Computed values

compound	symmetry	case	functional	remark	result	experimental value
TaPt	P4/nmm	-	PBEsol	-	electronic density of states near the Fermi level (within about 0.2 eV) 0.466 states/eV per atom; average Fermi velocity 5.559 10⁵ m/s	-
AuAgCu2	P4/mmm	-	LAK	-	electronic density of states near the Fermi level (within about 0.2 eV) 0.266 states/eV per atom; average Fermi velocity 9.340 10⁵ m/s	-
TiIrCoAl	F-43m	at 8 GPa	WC	doubtful: the average over energy may be far from the value at the Fermi level itself, and can even change the other way	electronic density of states near the Fermi level (within about 0.2 eV) 0.391 states/eV per atom; spin polarization P close to the Fermi level 67.48 %	-
Ti3Pt2Si	P4/mmm	-	TM	-	electronic density of states near the Fermi level (within about 0.2 eV) 0.870 states/eV per atom	-
HfV4W	F-43m	-	TM	-	electronic density of states near the Fermi level (within about 0.2 eV) 1.639 states/eV per atom	-
Sc2PN	P4/mmm	at 1.5 GPa	MS-PBEl	-	electronic density of states near the Fermi level (within about 0.2 eV) 0.062 states/eV per atom	-
HfScCu	I4mm	-	PBEsol+SOC	-	electronic density of states near the Fermi level (within about 0.2 eV) 1.364 states/eV per atom; average Fermi velocity 2.147 10⁵ m/s	-
SrMgZnGa2	I-4m2	+0.75% biaxial strain in the (110) plane	r2SCAN	-	electronic density of states near the Fermi level (within about 0.2 eV) 0.405 states/eV per atom; energy relative to the unstrained structure 0.766 meV/atom; average in-plane stress (tensile positive) 0.766 GPa	-
La4NiAl3	Pmm2	on the lattice of La4NiGa3	PBEsol	-	electronic density of states near the Fermi level (within about 0.2 eV) 1.061 states/eV per atom	-
CsCl-type FeV	-	-2% biaxial strain in the (001) plane	LDA	-	electronic density of states near the Fermi level (within about 0.2 eV) 1.540 states/eV per atom; average Fermi velocity 2.559 10⁵ m/s; spin polarization P close to the Fermi level 42.85 %; maximum site-projected spin moment 0.611 μB; average in-plane stress (tensile positive) -2.314 GPa	unstrained FeV (Pm-3m): ordered moment 0.91 μB (for Fe, ordered alloy, average Fe moment)
Sr5Al	R32	on the lattice of Sr5Mg	HSE12	doubtful: the average over energy may be far from the value at the Fermi level itself, and can even change the other way	electronic density of states near the Fermi level (within about 0.2 eV) 0.938 states/eV per atom	-
TiAlC2	P4/mmm	-	BEEF-vdW	-	electronic density of states near the Fermi level (within about 0.2 eV) 0.537 states/eV per atom; average Fermi velocity 4.238 10⁵ m/s	-
AgAuSn	I4mm	-	optB88-vdW	doubtful: the k-mesh, or the interpolation on it, may be too coarse	electronic density of states near the Fermi level (within about 0.2 eV) 0.302 states/eV per atom; average Fermi velocity 9.593 10⁵ m/s	-
SrLaSbS	R3m	on the lattice of SrLaAsS	r²SCAN+SOC	-	electronic density of states near the Fermi level (within about 0.2 eV) 0.041 states/eV per atom	-
ZrInSe	P4/nmm	-	SCAN+rVV10	-	electronic density of states near the Fermi level (within about 0.2 eV) 0.463 states/eV per atom	-
Au2Cd	Immm	-	BEEF-vdW	-	electronic density of states near the Fermi level (within about 0.2 eV) 0.297 states/eV per atom; average Fermi velocity 13.33 10⁵ m/s	-
Hf2ZrSe2Te4	P3m1	-	LDA	-	electronic density of states near the Fermi level (within about 0.2 eV) 0.295 states/eV per atom	-
Li3Cu	Fm-3m	-	HSE06	-	electronic density of states near the Fermi level (within about 0.2 eV) 0.332 states/eV per atom; average Fermi velocity 8.407 10⁵ m/s	-
AlB2-type ZrB2	P6/mmm	+3% shear strain between [0001] and [1-100]	HISS	-	electronic density of states near the Fermi level (within about 0.2 eV) 0.080 states/eV per atom; energy relative to the unstrained structure 8.245 meV/atom; shear component of the stress tensor 8.720 GPa	-
TaNbMo3	I4mm	-	optB88-vdW	-	electronic density of states near the Fermi level (within about 0.2 eV) 0.528 states/eV per atom	-
Pd3AuZn4	P4/mmm	-	r²SCAN+SOC	-	electronic density of states near the Fermi level (within about 0.2 eV) 0.242 states/eV per atom	-
AlLa	Pm-3m	-	HSE03	-	electronic density of states near the Fermi level (within about 0.2 eV) 0.253 states/eV per atom; average Fermi velocity 5.960 10⁵ m/s	-
AgCu	P63/mmc	on the lattice of SnCu	LDA	-	electronic density of states near the Fermi level (within about 0.2 eV) 0.289 states/eV per atom; average Fermi velocity 8.188 10⁵ m/s	-
Mg3Cu3In	R-3m	-	MS0	doubtful	electronic density of states near the Fermi level (within about 0.2 eV) 0.320 states/eV per atom	-